## AuSn(10-11) [P63/mmc]/Sr2SnS4(100) [Ama2] stack
r²SCAN+rVV10 results
remark: this method failed a lab check: work of separation
ideal work of separation: 0.55 J m-2